{"formula": "SnBi2Te4", "case": "sheet", "xc": "DFT-PBEsol", "electron affinity [eV]": 4.38}
{"formula": "Sc2In2SeTe5", "case": "sheet", "xc": "hybrid DFT (HSE06)", "remark": "doubtful: the step to a band edge, which was taken from another method's bands, may not hold here", "electron affinity [eV]": 5.10}
{"formula": "BiSbSeTe2", "case": "sheet, biaxial strain ε_∥ = +1%", "xc": "DFT-PBEsol", "remark": "doubtful", "electron affinity [eV]": 4.41}
{"formula": "AuHO2", "case": "sheet", "xc": "DFT-PBE", "remark": "doubtful", "electron affinity [eV]": 5.07}
{"formula": "InOCl", "case": "sheet", "xc": "hybrid DFT (HSE06)", "electron affinity [eV]": 4.44}
{"formula": "SnO", "case": "sheet, +2.4% biaxial strain in its plane", "xc": "DFT-PBE", "electron affinity [eV]": 2.50}
{"formula": "GeBi2Te4", "case": "sheet, +2% uniaxial strain along a shortest lattice vector, other dimensions held", "xc": "hybrid DFT (HSE06)", "electron affinity [eV]": 4.25}
{"formula": "ZrS2", "case": "sheet", "xc": "HSE06@PBE", "electron affinity [eV]": 4.81}
{"formula": "SnPtS2Se2", "case": "sheet", "xc": "PBE0@PBE", "remark": "doubtful", "electron affinity [eV]": 4.05}
{"formula": "Bi2S3", "case": "sheet", "xc": "PBEsol+D3(BJ)", "electron affinity [eV]": 5.26}
{"formula": "GaSe", "case": "sheet, biaxial strain ε_∥ = +0.75%", "xc": "vdW-DF2", "electron affinity [eV]": 4.96}
{"formula": "WMoTe4", "case": "sheet, +1% uniaxial strain along the shortest lattice vector", "xc": "DFT (r2SCAN)", "electron affinity [eV]": 4.75}
{"formula": "SnSSe", "case": "sheet, uniaxial strain ε_yy = +0.75%, y in-plane and ⊥ shortest lattice vector", "xc": "MS2", "electron affinity [eV]": 5.26}
{"formula": "CoBr2", "case": "sheet", "xc": "rSCAN", "electron affinity [eV]": 5.23}
{"formula": "MoSe2", "case": "sheet", "xc": "DFT-PBE", "electron affinity [eV]": 3.89}
{"formula": "GaTe", "case": "sheet, uniaxial Δa/a_0 = +1.5% at fixed transverse dimensions, with a the shortest lattice vector", "xc": "DFT-PBEsol", "electron affinity [eV]": 3.92}
{"formula": "InGaSe2", "case": "sheet, +3.2% uniaxial strain along the shortest lattice vector", "xc": "HSE06@PBE", "remark": "doubtful", "electron affinity [eV]": 4.03}
{"formula": "SnBi2Se4", "case": "sheet", "xc": "rev-vdW-DF2", "remark": "doubtful", "electron affinity [eV]": 5.13}
{"formula": "GeInSbSe4", "case": "sheet", "xc": "rev-vdW-DF2", "electron affinity [eV]": 5.09}
{"formula": "CdTeMoO6", "case": "sheet, biaxial strain ε_∥ = +0.5%", "xc": "DFT-PBE", "electron affinity [eV]": 4.60}
{"formula": "HfTiSe4", "case": "sheet, uniaxial Δa/a_0 = +4% at fixed transverse dimensions, with a the shortest lattice vector", "xc": "DFT (r2SCAN)", "electron affinity [eV]": 5.41}
{"formula": "WSSe", "case": "sheet", "xc": "DFT (r2SCAN)", "remark": "doubtful", "electron affinity [eV]": 4.19}
{"formula": "AuBr", "case": "sheet", "xc": "DFT-PBEsol", "electron affinity [eV]": 5.57}
{"formula": "BiInSe3", "case": "sheet, biaxial strain ε_∥ = +0.8%", "xc": "PBE+SOC", "remark": "doubtful", "electron affinity [eV]": 5.33}
{"formula": "GaS", "case": "sheet, keeping the GaSe lattice", "xc": "DFT (r2SCAN)", "electron affinity [eV]": 4.34}
{"formula": "SnGeSb4Se4Te4", "case": "sheet", "xc": "HSE06@PBE", "remark": "doubtful: the step to a band edge, which was taken from another method's bands, may not hold here", "electron affinity [eV]": 4.51}
{"formula": "Sb2OTe2", "case": "sheet, biaxial strain ε_∥ = -0.75%", "xc": "DFT-PBE", "electron affinity [eV]": 3.74}
{"formula": "ZrPtSe4", "case": "sheet", "xc": "HSEsol", "electron affinity [eV]": 4.57}
{"formula": "ZnAl2Se4", "case": "sheet", "xc": "revPBE", "electron affinity [eV]": 3.67}
{"formula": "BiSbS3", "case": "sheet", "xc": "rev-vdW-DF2", "electron affinity [eV]": 5.40}
{"formula": "In6Se5S", "case": "sheet", "xc": "r²SCAN+D3(BJ)", "electron affinity [eV]": 4.24}
{"formula": "InSe", "case": "sheet", "xc": "HSE06@PBE", "electron affinity [eV]": 4.34}